Simulation summary

Compound & Symmetry & Method & Remark & E_f [eV/atom] \\
\hline
MgAg2SiSe4 & I-42m & BEEF-vdW & - & -0.50 \\
As6 Ga7 N1 & I-4m2, #119 & PET-OMAD-S (machine-learned potential) & - & -0.23 \\
IrPt2 & P-3m1 & LAK & - & 0.07 \\
As2 Ca4 Cl1 I1 & R-3m, #166 & LDA & - & -1.74 \\
HfPtAuCu & I-4m2 & LDA & doubtful: it includes the strain energy of another functional's geometry & -0.60 \\
Ca4 Cl1 I1 N2 & R-3m, #166 & GAM & - & -1.01 \\
Ag1 Au1 Ru1 V1 & Pmmm, #47 & LDA & doubtful: it includes the strain energy of another functional's geometry & 0.24 \\
Au2 B2 C1 La1 & I4/mmm, #139 & r2SCAN+rVV10 & - & -0.31 \\
ordered SiSe0.5S1.5 & P-3m1, #164 & LDA & - & -0.63 \\
Ag2ZnGa2 & P-3m1 & optB88-vdW & doubtful: it includes the strain energy of another functional's geometry & 0.05 \\
Bi1 P1 Y2 & P4/nmm, #129 & r²SCAN & - & -1.11 \\
As1 Pd1 Ti1 & P-62m, #189 & r²SCAN & - & -0.79 \\
CuAgAl2Se2Te2 & P1 & HSE06 & - & -0.63 \\
Cu1 Ga2 La1 Mg1 & I-4m2, #119 & HSE06 & doubtful: it includes the strain energy of another functional's geometry & -0.47 \\
Au2CdSnS3Te & Cm & r²SCAN & - & -0.27 \\
C1 Cs1 F1 O3 Pb1 & P-6m2, #187 & r²SCAN & - & -1.95 \\
Cu1 Mo4 Pt3 & Amm2, #38 & r²SCAN & - & -0.20 \\
O6 S1 Sr1 Zr1 & P312, #149 & RPA@r2SCAN & - & -2.30 \\
Mg3Sc6Hf2Ti & Cmmm & BEEF-vdW & - & -0.01 \\
S1 Se3 Te1 Zn5 & R3m, #160 & PBEsol & - & -0.62 \\
Pb3SiGe4 & R3m & optB88-vdW & - & 0.19 \\
MgSc2Ta & Cmmm & PBEsol & - & 0.06 \\
PdZn5 & P-62m & r²SCAN & - & -0.25 \\
Ag1 Ga1 Sc1 & Imm2, #44 & r²SCAN & - & -0.49 \\
Ga1 In1 P1 Sb1 & R3m, #160 & PBEsol & - & -0.11 \\
Ga1 Ge1 Sb1 Se1 & P3m1, #156 & RPA@r2SCAN & - & -0.27 \\
Al1 C2 Ta1 & P4/mmm, #123 & AM05 & - & -0.10 \\
Al1 Sc2 Zn3 & Cm, #8 & HSE06 & - & -0.42 \\
Cd1 Pb6 S1 Te6 & R3m, #160 & LAK & doubtful: it includes the strain energy of another functional's geometry & -0.48 \\
Mo1 Pt2 & I4/mmm, #139 & MACE-MPA-0 (machine-learned potential) & - & -0.25 \\
Ca2 In1 O6 Sb1 & C2/m, #12 & LDA & - & -2.35 \\
Ba1 Cd1 In3 & I-4m2, #119 & r²SCAN & - & -0.49 \\